{"compound": "(010)-oriented SrAgCrTe3 surface", "space_group": "P21/m, no. 11", "system": "4.2 Å thick", "method": "DFT (LDA)", "remark": "doubtful: it includes the strain energy of another functional's geometry", "surface energy [J/m2]": 0.54}
{"compound": "Mg14NbGa", "space_group": "P-6m2", "method": "DFT-r2SCAN", "density of states within about 0.4 eV of the Fermi energy [states/eV per atom]": 0.431}
{"compound": "full-Heusler TiPd2Sn", "system": "Ag substituting for Pd, on 1 of 16 sublattice sites", "method": "DFT-r2SCAN", "a-axis length [Å]": 6.432, "average nearest-neighbor distance at the 8-coordinate dopant site [Å]": 2.841, "change in cell volume per atom [%]": 0.632}
{"compound": "double perovskite Cs2NaYbCl6", "method": "DFT-PBEsol", "density of states within about 0.4 eV of the Fermi energy [states/eV per atom]": 1.887}
{"compound": "(11-20)-oriented Ca2AsI surface", "space_group": "R-3m, no. 166", "system": "4.3 Å thick", "method": "r2SCAN+rVV10", "IP [eV]": 4.11}
{"compound": "fergusonite YNbO4", "system": "Br substituting for O (4-fold site), on 1 of 16 sublattice sites", "method": "DFT-PBEsol", "substitution energy E_sub [eV]": 5.39}
{"compound": "(100)-oriented Cs2AsF5 surface", "space_group": "I4mm, no. 107", "system": "16.5 Å thick", "method": "MS-PBEl", "IP [eV]": 6.04}
{"compound": "(101)-oriented tetragonal rutile SnO2 surface", "system": "10.7 Å thick", "method": "DFT-PBEsol", "computed band gap [eV]": 0.76, "measured": "bulk SnO2 (tetragonal, P42/mnm): band gap 3.6 eV"}
{"compound": "Ba2MgAg3Zn4", "space_group": "C222", "method": "DFT-r2SCAN", "density of states within about 0.4 eV of the Fermi energy [states/eV per atom]": 0.560}
{"compound": "ZrTaC2", "space_group": "P4/nmm", "method": "r2SCAN+SOC", "formation energy from the elements [eV/atom]": -0.90}
{"compound": "(110)-oriented Cs2AgRhF6 surface", "space_group": "Fm-3m, no. 225", "system": "6.2 Å thick", "method": "DFT-HSE06", "electron affinity (EA) [eV]": 3.13}
{"compound": "SrBi2O4", "space_group": "C2/m", "system": "Na substituting for Bi (site 2 of 2), 1 in 8", "method": "DSH", "remark": "doubtful: the moment doesn't fit the electron count, so bands are partly filled on this k-mesh", "computed widest DOS gap near the Fermi level E_F [eV]": 2.602, "computed occupied-unoccupied gap [eV]": 0.000, "total magnetic moment per cell [μB]": 1, "largest single-site spin moment (m_max) [μB]": 0.905}
{"compound": "(110)-oriented Cu5Al4 surface", "space_group": "I4/mmm, no. 139", "system": "22.2 Å thick", "method": "HISS", "remark": "doubtful", "density of states within about 0.2 eV of the Fermi energy [states/eV per atom]": 0.228}
{"compound": "MnCr2O8", "system": "sheet", "method": "SCAN+rVV10", "electron affinity (EA) [eV]": 7.23}
{"compound": "Ir3Cu4Al3", "space_group": "P2/m, no. 10", "method": "DFT-PBEsol", "bulk modulus B [GPa]": 181}
{"compound": "Zn3GaO4", "space_group": "I-42m, no. 121", "system": "neutral missing O atom, periodic cell with 32 atoms", "method": "HISS", "density of states within about 0.4 eV of the Fermi energy [states/eV per atom]": 0.070}